Simulation summary

Within r2SCAN, a free-standing 1.21 nm thick (110) film of NiAl in Pm-3m (6 atomic layers, with 8.6 H atoms/nm² adsorbed in an ordered layer on the top face, 300 K, current along [001], by projection on atomic spheres) is found to have a ballistic conductance projected onto the H adsorbate, normalized to the total of 0.3 %, a ballistic conductance projected onto layer 1 from the top (Al + Ni), normalized to the total of 10.2 %, a ballistic conductance projected onto layer 2 from the top (Al + Ni), normalized to the total of 15.7 %, a ballistic conductance projected onto layer 3 from the top (Al + Ni), normalized to the total of 17.2 %, a ballistic conductance projected onto layer 4 from the top (Al + Ni), normalized to the total of 17.9 % and a ballistic conductance projected onto layer 5 from the top (Al + Ni), normalized to the total of 18.3 %.

Within r2SCAN, a free-standing 0.73 nm thick (111) film of Mo in Im-3m (8 atomic layers, with 5.8 F atoms/nm² adsorbed in an ordered layer on the top face, 300 K, current along [10-1], by projection on atomic spheres) is found to have a ballistic conductance projected onto the F adsorbate, normalized to the total of 0.4 %, a G_layer/G_total (ballistic, layer 1 from the top) of 13.1 %, a G_layer/G_total (ballistic, layer 2 from the top) of 6.2 %, a G_layer/G_total (ballistic, layer 3 from the top) of 13.4 %, a G_layer/G_total (ballistic, layer 4 from the top) of 5.1 % and a G_layer/G_total (ballistic, layer 5 from the top) of 10.0 %.

A free-standing 2.93 nm thick (100) film of PtAl in P213 (24 atomic layers, both faces Al/Pt-terminated and cut 0.92 Å above the next Al/Pt layer, 300 K, current along the more conductive in-plane <100> axis, by projection on atomic spheres) was studied in r2SCAN, where its ballistic conductance projected onto layer 1 from the top (Al + Pt), normalized to the total equals 6.7 %, its ballistic conductance projected onto layer 2 from the top (Al + Pt), normalized to the total equals 6.8 %, its ballistic conductance projected onto layer 3 from the top (Al + Pt), normalized to the total equals 3.6 %, its ballistic conductance projected onto layer 4 from the top (Al + Pt), normalized to the total equals 4.3 %, its ballistic conductance projected onto layer 5 from the top (Al + Pt), normalized to the total equals 3.1 % and its ballistic conductance projected onto layer 6 from the top (Al + Pt), normalized to the total equals 3.2 %.

A free-standing 3.03 nm thick (111) film of IrAl in Pm-3m, cubic (35 atomic layers, Al-terminated on both sides, T = 300 K, transport along [10-1], projected onto atomic spheres) was studied in r2SCAN, where its ballistic conductance projected onto layer 19 from the top (Al), normalised to the total equals 0.2 %, its ballistic conductance projected onto layer 20 from the top (Ir), normalised to the total equals 4.9 %, its ballistic conductance projected onto layer 21 from the top (Al), normalised to the total equals 0.2 %, its ballistic conductance projected onto layer 22 from the top (Ir), normalised to the total equals 4.4 %, its ballistic conductance projected onto layer 23 from the top (Al), normalised to the total equals 0.1 % and its ballistic conductance projected onto layer 24 from the top (Ir), normalised to the total equals 4.0 %.

A free-standing 3.07 nm thick (100) film of NiSi (nickel monosilicide) in Pnma, orthorhombic (48 atomic layers thick, Si surface and Ni subsurface layers 0.87 Å apart on each side before relaxation, [010] transport at 300 K, resolved by projection onto atom-centered spheres) was studied in r2SCAN, where its ballistic conductance projected onto layer 19 from the top (Ni), normalised to the total equals 2.8 %, its ballistic conductance projected onto layer 20 from the top (Si), normalised to the total equals 0.7 %, its ballistic conductance projected onto layer 21 from the top (Si), normalised to the total equals 0.7 %, its ballistic conductance projected onto layer 22 from the top (Ni), normalised to the total equals 2.7 %, its ballistic conductance projected onto layer 23 from the top (Ni), normalised to the total equals 2.7 % and its ballistic conductance projected onto layer 24 from the top (Si), normalised to the total equals 0.7 %.

A free-standing 3.13 nm thick (100) film of RuAl (ruthenium aluminide) in Pm-3m, cubic (21 atomic layers, Al-terminated on both sides, T = 300 K, transport along [010], projected onto atomic spheres) was studied in r2SCAN, where its ballistic conductance projected onto layer 1 from the top (Al), normalised to the total equals 0.3 %, its ballistic conductance projected onto layer 2 from the top (Ru), normalised to the total equals 4.9 %, its ballistic conductance projected onto layer 3 from the top (Al), normalised to the total equals 0.3 %, its ballistic conductance projected onto layer 4 from the top (Ru), normalised to the total equals 10.1 %, its ballistic conductance projected onto layer 5 from the top (Al), normalised to the total equals 0.4 % and its ballistic conductance projected onto layer 6 from the top (Ru), normalised to the total equals 11.3 %.

Within PBEsol, a free-standing 1.72 nm diameter [110] nanowire of Pt (platinum) in Fm-3m, cubic (43 atoms per unit cell, T = 300 K, transport along the wire axis, projected onto atomic spheres) (remark: the k-mesh may miscount a channel) is found to have a ballistic conductance fraction at undercoordinated sites of 40.0 %.

Within r2SCAN, a free-standing 3.91 nm thick (111) film of Al (aluminum) in Fm-3m, cubic (17 ML, T = 300 K, I ∥ [10-1], atomic-sphere projection) is found to have a G_layer/G_total (ballistic, layer 7 from the top) of 5.5 %, a G_layer/G_total (ballistic, layer 8 from the top) of 5.5 % and a G_layer/G_total (ballistic, layer 9 from the top) of 5.6 %.

Within r2SCAN, a free-standing 0.47 nm thick (10-10) film of Os in P63/mmc (4 atomic layers, both faces Os-terminated and cut 0.79 Å above the next layer, 300 K, current along [1-210], by projection on atomic spheres) is found to have a G_layer/G_total (ballistic, layer 1 from the top) of 26.0 % and a G_layer/G_total (ballistic, layer 2 from the top) of 24.0 %.

Within r2SCAN, a free-standing 0.44 nm thick (11-20) film of WC in P-6m2 (3 atomic layers, 300 K, current along [0001], by projection on atomic spheres) (remark: magnetic here, unlike the bulk, perhaps spuriously; functionals differ widely on its moments; another spin state competes) is found to have a ballistic conductance projected onto layer 1 from the top (W + C), normalized to the total of 37.6 % and a ballistic conductance projected onto layer 2 from the top (W + C), normalized to the total of 24.8 %.

A free-standing 0.87 nm thick (111) film of TiSi2 (titanium disilicide) in Fddd, orthorhombic (a < b < c setting, 14 atomic planes, top and bottom Si-terminated and cleaved 0.28 Å above the next Si plane, at 300 K, [1-10] transport direction, site-projected in atomic spheres) was studied in r2SCAN (remark: partly reconstructed from the ideal cut), where its ballistic conductance projected onto layer 1 from the top (Si), normalised to the total equals 3.1 %, its ballistic conductance projected onto layer 2 from the top (Si), normalised to the total equals 4.1 %, its ballistic conductance projected onto layer 3 from the top (Si), normalised to the total equals 3.3 %, its ballistic conductance projected onto layer 4 from the top (Ti), normalised to the total equals 17.8 %, its ballistic conductance projected onto layer 5 from the top (Ti), normalised to the total equals 18.0 % and its ballistic conductance projected onto layer 6 from the top (Si), normalised to the total equals 1.8 %.

A free-standing 2.32 nm thick (110) film of Ir (iridium) in Fm-3m, cubic (17 ML, T = 300 K, I ∥ [1-10], atomic-sphere projection) was studied in r2SCAN, where its G_layer/G_total (ballistic, layer 1 from the top) equals 8.4 %, its G_layer/G_total (ballistic, layer 2 from the top) equals 6.7 %, its G_layer/G_total (ballistic, layer 3 from the top) equals 5.1 %, its G_layer/G_total (ballistic, layer 4 from the top) equals 5.3 %, its G_layer/G_total (ballistic, layer 5 from the top) equals 5.2 % and its G_layer/G_total (ballistic, layer 6 from the top) equals 5.2 %.

A free-standing 1.39 nm thick (110) film of Cu (copper) in Fm-3m, cubic (11 ML, T = 300 K, I ∥ [1-10], atomic-sphere projection) was studied in r2SCAN, where its G_layer/G_total (ballistic, layer 1 from the top) equals 8.7 %, its G_layer/G_total (ballistic, layer 2 from the top) equals 9.2 %, its G_layer/G_total (ballistic, layer 3 from the top) equals 9.2 %, its G_layer/G_total (ballistic, layer 4 from the top) equals 8.8 %, its G_layer/G_total (ballistic, layer 5 from the top) equals 9.7 % and its G_layer/G_total (ballistic, layer 6 from the top) equals 8.9 %.

Within r2SCAN, a free-standing 3.07 nm thick (111) film of CoSi2 (cobalt disilicide) in Fm-3m, cubic (30-atomic-layer slab, Si-terminated on both sides, unrelaxed spacing of 0.77 Å to the subsurface Co layer, ordered O adlayer (8.2 atoms/nm²) on the top surface, T = 300 K, transport along [10-1], projected onto atomic spheres) is found to have a ballistic conductance projected onto layer 24 from the top (Si), normalised to the total of 1.0 %, a ballistic conductance projected onto layer 25 from the top (Si), normalised to the total of 1.1 %, a ballistic conductance projected onto layer 26 from the top (Co), normalised to the total of 7.6 %, a ballistic conductance projected onto layer 27 from the top (Si), normalised to the total of 1.0 %, a ballistic conductance projected onto layer 28 from the top (Si), normalised to the total of 1.3 % and a ballistic conductance projected onto layer 29 from the top (Co), normalised to the total of 9.6 %.

Within r2SCAN, a free-standing 3.02 nm thick (0001) film of MoP (molybdenum phosphide) in P-6m2, hexagonal (19 atomic layers, Mo-terminated on both sides, T = 300 K, transport along [11-20], projected onto atomic spheres) is found to have a ballistic conductance projected onto layer 7 from the top (Mo), normalised to the total of 8.2 %, a ballistic conductance projected onto layer 8 from the top (P), normalised to the total of 0.5 %, a ballistic conductance projected onto layer 9 from the top (Mo), normalised to the total of 7.9 % and a ballistic conductance projected onto layer 10 from the top (P), normalised to the total of 0.5 %.

Within r2SCAN, a free-standing 1.18 nm thick (001) film of NbAs (niobium arsenide) in I41md, tetragonal (thickness: 8 atomic layers, faces: nonequivalent, top termination: Nb, top-face adsorbate: F (ordered, 8.3 atoms/nm²), T: 300 K, current: in-plane <100> axis of lower conductance, projection: atomic spheres) is found to have a ballistic conductance projected onto the F adsorbate, normalized to the total of 1.3 %, a ballistic conductance projected onto layer 1 from the top (Nb), normalised to the total of 22.5 %, a ballistic conductance projected onto layer 2 from the top (As), normalised to the total of 2.2 %, a ballistic conductance projected onto layer 3 from the top (Nb), normalised to the total of 19.1 %, a ballistic conductance projected onto layer 4 from the top (As), normalised to the total of 2.6 % and a ballistic conductance projected onto layer 5 from the top (Nb), normalised to the total of 14.8 %.

A free-standing 1.15 nm thick (111) film of Nb (niobium) in Im-3m, cubic (12 ML, T = 300 K, I ∥ [10-1], atomic-sphere projection) was studied in r2SCAN (remark: magnetic here, unlike the bulk, perhaps spuriously; functionals differ widely on its moments), where its G_layer/G_total (ballistic, layer 1 from the top) equals 8.7 %, its G_layer/G_total (ballistic, layer 2 from the top) equals 10.4 %, its G_layer/G_total (ballistic, layer 3 from the top) equals 6.5 %, its G_layer/G_total (ballistic, layer 4 from the top) equals 7.7 %, its G_layer/G_total (ballistic, layer 5 from the top) equals 9.3 % and its G_layer/G_total (ballistic, layer 6 from the top) equals 7.5 %.

Within r2SCAN, a free-standing 1.75 nm thick (100) film of CoSi in P213 (32 atomic layers, both faces Co/Si-terminated and cut 1.32 Å above the next Co/Si layer, 300 K, current along the less conductive in-plane <100> axis, by projection on atomic spheres) (remark: magnetic here, unlike the bulk, perhaps spuriously; functionals differ widely on its moments) is found to have a ballistic conductance projected onto layer 25 from the top (Si), normalised to the total of 0.4 %, a ballistic conductance projected onto layer 26 from the top (Co), normalised to the total of 8.8 %, a ballistic conductance projected onto layer 27 from the top (Co), normalised to the total of 8.9 %, a ballistic conductance projected onto layer 28 from the top (Si), normalised to the total of 0.6 %, a ballistic conductance projected onto layer 29 from the top (Si), normalised to the total of 0.4 % and a ballistic conductance projected onto layer 30 from the top (Co), normalised to the total of 11.7 %.

A free-standing 1.14 nm diameter [2-1-10] nanowire of TaN (tantalum nitride) in P-6m2, hexagonal (periodic Ta14N14 cell of 28 atoms, current parallel to the wire at 300 K, weighted by atomic-sphere projections) was studied in r2SCAN (remark: magnetic here, unlike the bulk, perhaps spuriously), where its ballistic conductance fraction at undercoordinated sites equals 70.0 %.

A free-standing 0.7 nm thick (10-10) film of Ru (ruthenium) in P63/mmc, hexagonal (6-layer slab, Ru-terminated on both sides with an as-cut outer interlayer spacing of 0.78 Å, ordered F adlayer on the top surface at 8.7 atoms/nm², transport along [1-210] at 300 K, projected onto atomic spheres) was studied in r2SCAN (remark: magnetic here, unlike the bulk, perhaps spuriously; functionals differ widely on its moments), where its G_layer/G_total (ballistic, layer 6 from the top) equals 18.6 %.

Within r2SCAN, a free-standing 3 nm thick (101) film of CuAl2 in I4/mcm (48 atomic layers, both faces Al-terminated and cut 0.34 Å above the next Cu layer, 300 K, current along [1-1-1], by projection on atomic spheres) is found to have a ballistic conductance projected onto layer 7 from the top (Al), normalised to the total of 1.3 %, a ballistic conductance projected onto layer 8 from the top (Cu), normalised to the total of 3.5 %, a ballistic conductance projected onto layer 9 from the top (Al), normalised to the total of 1.5 %, a ballistic conductance projected onto layer 10 from the top (Al), normalised to the total of 1.5 %, a ballistic conductance projected onto layer 11 from the top (Cu), normalised to the total of 3.5 % and a ballistic conductance projected onto layer 12 from the top (Al), normalised to the total of 1.4 %.

Within r2SCAN, a free-standing 0.48 nm thick (111) film of Ta in Im-3m (5 atomic layers, 300 K, current along [10-1], by projection on atomic spheres) (remark: magnetic here, unlike the bulk, perhaps spuriously; functionals differ widely on its moments) is found to have a G_layer/G_total (ballistic, layer 1 from the top) of 22.0 %, a G_layer/G_total (ballistic, layer 2 from the top) of 20.2 % and a G_layer/G_total (ballistic, layer 3 from the top) of 15.5 %.

A free-standing 1.76 nm thick (111) film of Rh (rhodium) in Fm-3m, cubic (slab of 8 atomic layers, ordered F adlayer (8 atoms/nm²) on the top surface, 300 K, transport along [10-1], projected onto atomic spheres) was studied in r2SCAN, where its ballistic conductance projected onto the F adsorbate, normalized to the total equals 0.6 %, its G_layer/G_total (ballistic, layer 1 from the top) equals 13.0 %, its G_layer/G_total (ballistic, layer 2 from the top) equals 12.4 %, its G_layer/G_total (ballistic, layer 3 from the top) equals 11.3 %, its G_layer/G_total (ballistic, layer 4 from the top) equals 12.1 % and its G_layer/G_total (ballistic, layer 5 from the top) equals 11.9 %.

Within r2SCAN, a free-standing 3.05 nm thick (110) film of Ag (silver) in Fm-3m, cubic (21 ML, T = 300 K, I ∥ [1-10], atomic-sphere projection) is found to have a G_layer/G_total (ballistic, layer 1 from the top) of 4.5 %, a G_layer/G_total (ballistic, layer 2 from the top) of 4.7 %, a G_layer/G_total (ballistic, layer 3 from the top) of 4.8 %, a G_layer/G_total (ballistic, layer 4 from the top) of 4.8 %, a G_layer/G_total (ballistic, layer 5 from the top) of 4.8 % and a G_layer/G_total (ballistic, layer 6 from the top) of 4.8 %.

Within r2SCAN, a free-standing 1.13 nm thick (110) film of MoSi2 (molybdenum disilicide) in I4/mmm, tetragonal (5 ML, T = 300 K, I ∥ [1-1-1], atomic-sphere projection) is found to have a ballistic conductance projected onto layer 1 from the top (Mo + Si), normalized to the total of 43.1 %, a ballistic conductance projected onto layer 2 from the top (Mo + Si), normalized to the total of 4.6 % and a ballistic conductance projected onto layer 3 from the top (Mo + Si), normalized to the total of 4.6 %.

A free-standing 0.49 nm thick (100) film of Ni2Si in Pnma (12 atomic layers, both faces Ni-terminated and cut 0.63 Å above the next Ni layer, 300 K, current along [010], by projection on atomic spheres) was studied in r2SCAN, where its ballistic conductance projected onto layer 1 from the top (Ni), normalised to the total equals 13.0 %, its ballistic conductance projected onto layer 2 from the top (Ni), normalised to the total equals 9.6 %, its ballistic conductance projected onto layer 3 from the top (Si), normalised to the total equals 1.9 %, its ballistic conductance projected onto layer 4 from the top (Si), normalised to the total equals 1.7 %, its ballistic conductance projected onto layer 5 from the top (Ni), normalised to the total equals 8.2 % and its ballistic conductance projected onto layer 6 from the top (Ni), normalised to the total equals 15.6 %.

Within r2SCAN, a free-standing 3.06 nm thick (111) film of TiN (titanium nitride) in Fm-3m, cubic (25 atomic layers, Ti-terminated on both sides, T = 300 K, transport along [10-1], projected onto atomic spheres) (remark: magnetic here, unlike the bulk, perhaps spuriously) is found to have a ballistic conductance projected onto layer 7 from the top (Ti), normalised to the total of 6.6 %, a ballistic conductance projected onto layer 8 from the top (N), normalised to the total of 1.0 %, a ballistic conductance projected onto layer 9 from the top (Ti), normalised to the total of 8.0 %, a ballistic conductance projected onto layer 10 from the top (N), normalised to the total of 0.9 %, a ballistic conductance projected onto layer 11 from the top (Ti), normalised to the total of 7.1 % and a ballistic conductance projected onto layer 12 from the top (N), normalised to the total of 1.0 %.

Within r2SCAN, a free-standing 2.32 nm thick (110) film of RhAl (rhodium aluminide) in Pm-3m, cubic (11 ML, T = 300 K, I ∥ [001], atomic-sphere projection) is found to have a ballistic conductance projected onto layer 1 from the top (Al + Rh), normalized to the total of 15.1 %, a ballistic conductance projected onto layer 2 from the top (Al + Rh), normalized to the total of 9.5 %, a ballistic conductance projected onto layer 3 from the top (Al + Rh), normalized to the total of 7.4 %, a ballistic conductance projected onto layer 4 from the top (Al + Rh), normalized to the total of 7.0 %, a ballistic conductance projected onto layer 5 from the top (Al + Rh), normalized to the total of 7.3 % and a ballistic conductance projected onto layer 6 from the top (Al + Rh), normalized to the total of 7.2 %.

A free-standing 0.46 nm thick (111) film of Mo3Si (trimolybdenum silicide) in Pm-3n, cubic (7 atomic layers, Si-terminated on both sides, T = 300 K, transport along [10-1], projected onto atomic spheres) was studied in r2SCAN, where its ballistic conductance projected onto layer 1 from the top (Si), normalised to the total equals 0.9 %, its ballistic conductance projected onto layer 2 from the top (Mo), normalised to the total equals 34.4 %, its ballistic conductance projected onto layer 3 from the top (Si), normalised to the total equals 1.1 %, its ballistic conductance projected onto layer 4 from the top (Mo), normalised to the total equals 24.0 %, its ballistic conductance projected onto layer 5 from the top (Si), normalised to the total equals 0.9 % and its ballistic conductance projected onto layer 6 from the top (Mo), normalised to the total equals 37.6 %.

A free-standing 0.72 nm thick (110) film of Al3Sc (scandium trialuminide) in Pm-3m, cubic (5 atomic layers, Al-terminated on both sides, T = 300 K, transport along [001], projected onto atomic spheres) was studied in r2SCAN, where its ballistic conductance projected onto layer 1 from the top (Al), normalised to the total equals 11.7 %, its ballistic conductance projected onto layer 2 from the top (Al + Sc), normalized to the total equals 34.5 % and its ballistic conductance projected onto layer 3 from the top (Al), normalised to the total equals 7.6 %.

A free-standing 1.04 nm diameter [110] nanowire of Au (gold) in Fm-3m, cubic (14 atoms per unit cell, T = 300 K, transport along the wire axis, projected onto atomic spheres) was studied in r2SCAN, where its ballistic conductance fraction at undercoordinated sites equals 72.0 %.

A free-standing 1.02 nm diameter [110] nanowire of NiSi2 (nickel disilicide) in Fm-3m, cubic (periodic Ni8Si16 cell of 24 atoms, current parallel to the wire at 300 K, weighted by atomic-sphere projections) was studied in r2SCAN, where its ballistic conductance fraction at undercoordinated sites equals 89.0 %.